Task: estimate the ωB97X-D3(BJ) result for gaseous CuH(hfac) (name: (hexafluoroacetylacetonato)hydridocopper).
Answer: zero-point vibrational energy 2.039 eV

Q: What does a collision-limit estimate on ωB97M(2)//PBE0-D3(BJ) with Lindemann falloff give for the gas-phase reaction Al(C2H5)2F → Al(C2H5)(CH2)F + CH3 (remark: not checked against measurements)?
A: The log₁₀ kub (s⁻¹), upper bound at T = 300 °C and p(N₂) = 100 Pa is -13.0.

Task: estimate the HSE06 hybrid DFT result for Zn on In's site in bixbyite In2O3 (Ia-3) (C2-symmetric In site, charge -1).
Answer: nearest-neighbor Zn–O distance (2 O atoms) 2.09 Å, longitudinal force constant ΦL(Zn–O) for the 2 O atoms nearest to Zn 1.9 eV/Å², Zn–O distance (3rd to 4th nearest O atoms) 2.22 Å, radial force constant per pair for the 3rd to 4th shortest Zn–O distances -0.3 eV/Å², distance from Zn to each of its 5th through 6th closest O neighbors 2.25 Å and bond-stretching force constant k between Zn and its 5th through 6th closest O atoms -0.2 eV/Å²

Q: What does harmonic transition-state theory on rev-vdW-DF2 give for the reaction CHCCHCHCC* → CHCCH* + CHCC* on Si-terminated PtSi(011) (axes b < a < c) (remark: this method missed its lab check on barriers)?
A: The lg(k_fwd/s⁻¹) at 200 °C is -9.6, the lg(k_fwd/s⁻¹) at 300 °C is -5.6, the lg(k_fwd/s⁻¹) at 400 °C is -2.8 and the log10 of the backward rate constant in site⁻¹ s⁻¹ at 300 °C and unit coverages is 0.6.

Task: estimate the r2SCAN with half a core hole result for an O atom (neighbours Zn at 1.93 Å (which has 4 O), Zn at 1.96 Å (4 O), Zn at 2.00 Å (4 O), In at 2.26 Å (6 O)) in amorphous indium-zinc oxide (1:3 In:Zn) (quenched, defect-free, sample ID 3, 1 eV broadening applied, energy calibrant: measured ZnO peak) (remark: such values missed their lab check; a learned potential made the glass).
Answer: E_onset (O K-edge, σ = 0.25 Mb) 532.06 eV, O K-edge XAS centroid (528–548 eV) 538.80 eV, E_peak (O K-edge XAS, peak 1 of 3) 533.9 eV, O K-edge NEXAFS peak energy (2nd peak out of 3) 535.8 eV and O K-edge XAS peak energy E_peak (3rd of 3) 540.4 eV

Task: estimate the a collision-limit estimate on ωB97M(2)//PBE0-D3(BJ) result for the gas-phase reaction AlBr → Al + Br (remark: not checked against measurements).
Answer: common logarithm of an upper bound on the high-pressure-limit rate constant in s⁻¹ at 200 °C -33.7, common logarithm of an upper bound on the high-pressure-limit rate constant in s⁻¹ at 300 °C -25.2 and common logarithm of an upper bound on the high-pressure-limit rate constant in s⁻¹ at 400 °C -19.2

Q: What does r2SCAN meta-GGA give for a Ga atom (with a share of the trapped electrons; neighbours O at 1.88, 1.92 and 1.94 Å; nearest metal In at 2.62 Å; 2.08 Å from the defect) at an O vacancy holding one H (charge -1; as H on metal; the missing O was bonded to 2 In, 1 Ga and 1 Zn; nearest metals Ga at 2.1 Å, In at 2.1 Å, Zn at 2.4 Å, In at 2.5 Å and In at 3.6 Å) in amorphous 3:2:1 indium-gallium-zinc oxide (remark: a learned potential made the glass; metals trap two of the electrons, and in HSE06 such forms are almost never as stable as charge +1; includes a lasting rearrangement of the glass)?
A: The defect-induced increase in the s-electron population of the atom's sphere is 0.09.

Q: What does r2SCAN+rVV10 give for one Kr atom in Al₂O₃ (amorphous) (one cell's bottleneck, 6 Al/6 O ring, center 1.17 Å from nearest undisplaced glass atom, min. contact Kr–Al 2.39 Å) (remark: not checked against measurements; a learned potential made the glass; bonds of the glass change; a lower path may be missing)?
A: The Ea for permeation (highest transition state on the easiest route through the glass vs. the free gas) is 7.30 eV, the activation energy for diffusion, from the most stable site to the top of the easiest path through the glass is 6.10 eV and the ZPE correction to the activation energy of permeation is 0.03 eV.